First-principles data

T4-type C adatom (directly above a second-layer C) with a dangling bond backed by three Si, near SiO2 on the polar faces of 4H-SiC, 0.5 Å into the amorphous SiO2 from interface 1, the Si face, (0001), of 4H-SiC against SiO2, total charge 0, reaction: C• + HF → C-F + H | HISS (remark: one path at one site in one model; a route with other bond changes is lower; the released atom ends up bonded, not free; an end point may not be fully relaxed; more than one step, with one saddle converged; the path dips below its start; not checked against measurements) | ETS − EIS 1.74 eV
hydroxylated wurtzite ZnO(0001), with 5.6 bridging OH per nm², C atom (in C9H17N2Zr; bonded to H, 2 C and Zr; one of 5 alike) of the adsorbed product of the step O-H* + ZrCp(NMe2)3 → O-Zr(C5H5)(NMe2)2* + HNMe2, coverage 0.92 per nm² | r2SCAN+rVV10 (remark: the slab has an unscreened polarization field; the product may have lower forms) | d_C-H 1.08 angstrom | d_min(C–C) 1.41 angstrom | maximum C–C bond length 1.42 angstrom | d_C-Zr 2.58 angstrom | height h above the top non-H atom of the adsorbate-free slab 3.7 angstrom
interstitial Si near the interface of HfO2/SiO2 on Si(001), 2.6 Å into the amorphous SiO2 from interface 1, the upper (001) face of Si against SiO2, bonded to 2 O at charge +2, bonded to 1 O + 2 Si at charge -2 | TASK (remark: one site in one model; one charge is only metastable; includes a wider rearrangement of the stack; the defect moves or rebonds away from this site; its depth differs with its charge; the same calculation in HSE06 missed its lab check) | +2/0 trap level above the silicon valence band edge -0.82 eV
TaN (Fm-3m), free-standing 1.14 nm thick (111) film, 9 atomic layers, both faces Ta-terminated | PBEsol on rescaled r2SCAN geometries | N(EF) 0.433 states/(eV atom)
vacant O site near the interface of SiO2 on both polar faces of Al0.25Ga0.75N, 1.0 Å into the amorphous SiO2 from interface 1, the metal face, (0001), of Al0.25Ga0.75N against SiO2, at a site bonded to 1 Al + 1 Si | HSE (remark: one site in one model; shallow levels aren't counted; includes a wider rearrangement of the stack) | thermodynamically stable charge state for EF at the Al0.25Ga0.75N valence band maximum 2 e | favored charge state under n-type-limit conditions, EF = EC of Al0.25Ga0.75N 0.00 e
first intermediate of NH3-assisted hydrolysis of the Ge-Si bond of the SiGe cluster model GeH(SiH3)(OH)-SiH3 in aqueous solution, 3 further explicit waters, etchant at 1 mol/L, associative path; at this point: adduct | B3LYP-D4/C-PCM | Ge–Si_LG distance (LG: leaving group) 2.390 angstrom
AlN, tantalum dopant on an aluminum site, charge +1, spin 1/2, about Cs symmetry, nucleus: Al with 4 N at 1.86 to 1.93 Å, 2.99 Å from the atom with the most spin, mean of 2 alike | DD-PBE0 on HSE06 geometries (remark: the isotropic part lacks core polarization) | ²⁷Al isotropic hyperfine coupling constant 7.50 MHz | ²⁷Al dipolar hyperfine coupling b (A∥ = a_iso + 2b) 0.47 MHz
amorphous indium gallium zinc oxide with an atomic ratio of In:Ga:Zn = 2:1:3, O atom (bonded to 1 In and 2 Zn; 3.74 Å from the defect) at an O vacancy with one H 3.6 Å away (charge -1; as H on metal; the missing O was bonded to 1 In, 2 Ga and 1 Zn; the metals nearest to the vacant site are Ga at 1.3 Å, In at 1.7 Å, Zn at 2.7 Å, Ga at 3.1 Å and Zn at 3.3 Å) | r²SCAN (remark: such values missed their lab check; a learned potential made the glass; metals trap two of the electrons, and in HSE06 such forms are almost never as stable as charge +1) | ¹⁷O quadrupole coupling C_Q (eQV_zz/h) 4.67 MHz | η (EFG) 0.21
a Si vacancy with added 4 H near the interface of Si4O5N2 on Si(001), 1.0 Å into the Si from interface 1 | TASK (remark: one site in one model; one charge is only metastable; the same calculation in HSE06 missed its lab check) | +2/0 trap level above the silicon valence band edge -0.69 eV
amorphous In-Ga-Zn oxide (In:Ga:Zn = 1:3:2), O atom (bonded to 2 Ga and 1 Zn; 2.20 Å from the defect) at an O vacancy (charge +2; the missing O was bonded to 1 In, 1 Ga and 2 Zn; nearest metals Ga at 1.9 Å, Zn at 2.3 Å, Zn at 2.3 Å, In at 2.8 Å and Zn at 3.4 Å) | LAK on r2SCAN geometries (remark: such values missed their lab check; a learned potential made the glass) | ¹⁷O quadrupole coupling C_Q (eQV_zz/h) 4.96 MHz
diamond (C), germanium substitutional neighboring a magnesium substitutional, net spin 1 μB at charge -1 and 0 μB at charge -2 | DD-r2SCAN (remark: it has rearranged away from the named sites; the pair isn't bound at some charges; such values missed their lab check) | vertical photoluminescence energy for electron capture at charge -1 0.07 eV | vertical optical transition energy for electron ionization at q = -2 0.89 eV | vertical PL energy, valence band hole captured by the defect at q = -2 4.70 eV | vertical valence-band-to-defect transition energy, initial charge -1 5.51 eV
the gas-phase dissociative electron attachment e⁻ + SeCl(OSiMe3) → Se(OSiMe3) + Cl⁻ | B2GP-PLYP-D3(BJ)//ωB97X-D3(BJ) (remark: not checked against measurements) | thermochemical threshold at 0 K -0.94 eV
reaction Ru(dmbd)(CO)3* → Ru(CH3C(CH2)C(CH2)CH2)(CO)3* + H* on Al-terminated RuAl(100) precovered with 22.3 Ru per nm², 1.61 nm² cell, dmbd: 2,3-dimethylbutadiene | harmonic transition-state theory on optB88-vdW//rev-vdW-DF2 (remark: the same calculation in rev-vdW-DF2 missed its lab check on clean surfaces' barriers; an adsorbed state may be short-lived; it may split as it lands; the search may have missed a lower arrangement of the layer; may be too fast, as any rise to the separated fragments isn't counted) | base-10 logarithm of the forward reaction rate constant in s⁻¹ at 200 °C 10.5 | base-10 logarithm of the forward reaction rate constant in s⁻¹ at 300 °C 10.9 | base-10 logarithm of the forward reaction rate constant in s⁻¹ at 400 °C 11.3
monoclinic HfO2 (P2_1/c), indium dopant on a hafnium site neighboring an indium dopant on a hafnium site, charge -1, spin 1/2, about C1 symmetry, nucleus: O with 2 Hf at 2.01 to 2.13 Å and 1 In at 2.11 Å, 2.78 Å from the atom with the most spin | HSE (remark: this charge is never the stable one) | local p-channel spin population (PAW-sphere projection) 0.038 electrons
hydroxylated monoclinic ZrO2(-111) surface (4.5 bridging OH/nm²), O atom (bonded to C, and to Zr of the surface) of intact adsorbed dicobalt hexacarbonyl tert-butylacetylene, coverage 0.75 per nm² | r2SCAN ΔSCF on r2SCAN+rVV10 geometries (remark: not checked against measurements; at best metastable, as a reacted form is lower; less sure, as electrons probably drifted into a level that the hole pulls down) | core-level O 1s binding-energy shift (relative to O bonded to C in gaseous CCTBA) -0.68 eV | final-state (screening) part of the O 1s shift (relative to O bonded to C in gaseous CCTBA) -1.03 eV
α-cristobalite SiO2(101) surface with 4.9 single silanol groups per nm², band of the symmetric Ru-C stretch of CH bonded to two C and Ru (one mode per cell) at the reacting site before the step O-Ru(C5H5)* + H2O + H2O → O-Ru(OH)* + CpH + H2O (earlier: RuCp2 binds at O-H and loses Cp as CpH), 1.6 nm² cell | rev-vdW-DF2 (remark: such values missed their lab check in r2SCAN+rVV10; less sure, as it couples to atoms that were held) | harmonic vibrational frequency 421 cm^-1